Simulation summary

A neutral Ni vacancy in TaNiPd2 (space group I4/mmm) (Ni-rich) was studied in r2SCAN meta-GGA, where its E_form equals 1.4 eV. The neutral Ga vacancy in GaSi2As (space group R3m) (μ_Ga at the Ga-rich limit) was studied in r2SCAN+rVV10, where its E_form equals 3.3 eV. The neutral Si vacancy in SiCH2 (space group P3m1) (μ_Si at the Si-rich limit) was studied in r2SCAN meta-GGA, where its E_form equals 4.6 eV. Within r2SCAN meta-GGA, a neutral Mn vacancy in Mn4Ni5Al3 (space group P3m1) (Mn-rich) is found to have an E_form of 0.0 eV. The neutral Ni vacancy in Ni3Pt7 (space group C2/m) (μ_Ni at the Ni-rich limit) was studied in r2SCAN meta-GGA, where its E_form equals 1.0 eV. Within r2SCAN meta-GGA, the neutral Zn vacancy in ordered Mg0.5Zn0.5S (space group Pna2_1) (μ_Zn at the Zn-rich limit) is found to have an E_form of 5.2 eV. Within r2SCAN meta-GGA, a neutral Bi vacancy in CaBi2O5 (space group Pbca) (Bi-rich) is found to have an E_form of 6.3 eV. Within r2SCAN meta-GGA, the neutral Mg vacancy in Li2MgAl2S5 (space group P2_1) (μ_Mg at the Mg-rich limit) is found to have an E_form of 6.4 eV. Within r2SCAN+rVV10, a neutral Ag vacancy in Ba4AgAsSe2 (space group P4/mmm) (Ag-rich) is found to have an E_form of -0.3 eV. A neutral Se vacancy in GaAl2Se3 (space group C2/c) (Se-rich) was studied in r2SCAN+D4, where its E_form equals 3.5 eV. Within r2SCAN+rVV10, the neutral Te vacancy in AsTeSe (space group C2/m) (μ_Te at the Te-rich limit) is found to have an E_form of 0.5 eV. The neutral O vacancy in Ba2ZnNiO5 (space group Amm2) (μ_O at the O-rich limit) was studied in r2SCAN meta-GGA, where its E_form equals 1.2 eV. Within r2SCAN meta-GGA, a neutral Co vacancy in Co5Cu3Al8 (space group Pm-3m) (Co-rich) is found to have an E_form of 0.4 eV. The neutral O vacancy in Ca2VO4Cl (space group Pbcm) (μ_O at the O-rich limit) was studied in r2SCAN meta-GGA, where its E_form equals 5.6 eV. Within r2SCAN+rVV10, the neutral Br vacancy in Ba4AsTe2Br (space group I4/mmm) (μ_Br at the Br-rich limit) is found to have an E_form of 4.4 eV. Within r2SCAN meta-GGA, a neutral Sm vacancy in SmAg2In (space group Fm-3m) (Sm-rich) is found to have an E_form of 1.8 eV. A neutral Cd vacancy in Cd4SeS3 (space group Pmn21) (Cd-rich) was studied in r2SCAN+rVV10, where its E_form equals 4.1 eV. The neutral Cd vacancy in Cd2GeAs4 (space group Pnma) (μ_Cd at the Cd-rich limit) was studied in r2SCAN meta-GGA, where its E_form equals 1.4 eV. The neutral Fe vacancy in Ti2FeCo3Sn2 (space group Pn-3m) (μ_Fe at the Fe-rich limit) was studied in r2SCAN meta-GGA, where its E_form equals -0.1 eV. Within DFT (PBEsol), a neutral O vacancy in alpha-Al2O3 (space group R-3c) (O-rich) is found to have an E_form of 6.9 eV. Within r2SCAN meta-GGA, the neutral O vacancy in SrLa3Cr2Ru2O12 (space group P1) (μ_O at the O-rich limit) is found to have an E_form of 4.3 eV. Within r2SCAN meta-GGA, the neutral N vacancy in ZnIn6Al2SnN10 (space group P1) (μ_N at the N-rich limit) is found to have an E_form of 0.5 eV. Within r2SCAN meta-GGA, the neutral O vacancy in antiferroelectric orthorhombic lead hafnate (μ_O at the O-rich limit) is found to have an E_form of 5.3 eV. Within r2SCAN+rVV10, the neutral Te vacancy in HgCd3TeS3 (space group Cm) (μ_Te at the Te-rich limit) is found to have an E_form of 1.9 eV. Within r2SCAN meta-GGA, the neutral Se vacancy in Cs2Li3WAs3Se (space group Pc) (μ_Se at the Se-rich limit) is found to have an E_form of 3.8 eV. The neutral Si vacancy in Lu14Si14O47 (space group Cm) (μ_Si at the Si-rich limit) was studied in r2SCAN meta-GGA, where its E_form equals 2.9 eV. The neutral Mn vacancy in Th3MnSi5 (space group Imma) (μ_Mn at the Mn-rich limit) was studied in r2SCAN meta-GGA, where its E_form equals 0.8 eV. The neutral Ga vacancy in Mn5Ga2B2 (space group Cmce) (μ_Ga at the Ga-rich limit) was studied in r2SCAN meta-GGA, where its E_form equals 1.6 eV. Within r2SCAN meta-GGA, the neutral S vacancy in La2Mo6S9 (space group P-1) (μ_S at the S-rich limit) is found to have an E_form of 3.4 eV. Within r2SCAN+rVV10, a neutral K vacancy in K28H26O (space group Cm) (K-rich) is found to have an E_form of 1.7 eV. The neutral Co vacancy in Mg2CoNiIr2 (space group Ama2) (μ_Co at the Co-rich limit) was studied in r2SCAN meta-GGA, where its E_form equals 1.2 eV. Within r2SCAN meta-GGA, the neutral N vacancy in Be3TaN3 (space group P6_3/mmc) (μ_N at the N-rich limit) is found to have an E_form of 2.6 eV.